Calculated properties

## TiC [Fm-3m], vacancy-assisted rhodium migration, substitutional on the Ti site, paired with a Ti vacancy, chemical potentials limited by the elemental phases or spontaneous vacancy formation, competing compounds neglected
PBEsol on r²SCAN geometries results
remark: the same calculation in r2SCAN missed its lab check; an upper bound; a lower path may be missing; diffusion in real samples may be far faster
diffusion activation energy at the equilibrium vacancy concentration under Ti-rich conditions: 9.24 eV
diffusion activation energy at the equilibrium vacancy concentration under C-rich conditions: 8.57 eV

## Ni2Al3 [P-3m1], Fe migration by the vacancy mechanism, on Al's site, paired with a vacancy of Al, rich limits set by the pure elements or spontaneous vacancies, ignoring other compounds
PBEsol on r²SCAN geometries results
remark: the same calculation in r2SCAN missed its lab check; diffusion in real samples may be far faster
diffusion activation energy at the equilibrium vacancy concentration under Ni-rich conditions: 2.98 eV
diffusion activation energy at the equilibrium vacancy concentration under Al-rich conditions: 4.01 eV

## TiB2 [P6/mmm], vacancy-assisted calcium migration, substitutional on the Ti site, paired with a Ti vacancy, chemical potentials limited by the elemental phases or spontaneous vacancy formation, competing compounds neglected
r²SCAN results
remark: this method missed its lab check; may not be converged with the cell's size; diffusion in real samples may be far faster
diffusion activation energy at the equilibrium vacancy concentration under Ti-rich conditions: 11.31 eV
diffusion activation energy at the equilibrium vacancy concentration under B-rich conditions: 7.94 eV

## Nb4N3 [I4/mmm], vacancy-assisted cadmium migration, substitutional on the Nb site, paired with a Nb vacancy, chemical potentials limited by the elemental phases or spontaneous vacancy formation, competing compounds neglected
PBEsol on r²SCAN geometries results
remark: the same calculation in r2SCAN missed its lab check; diffusion in real samples may be far faster
diffusion activation energy at the equilibrium vacancy concentration under Nb-rich conditions: 5.46 eV
diffusion activation energy at the equilibrium vacancy concentration under N-rich conditions: 3.42 eV